First-principles data

1. InGa3Se4 (P3m1), +2% biaxial strain in the (0001) plane: r2SCAN+rVV10 electron effective mass m* 0.11 m₀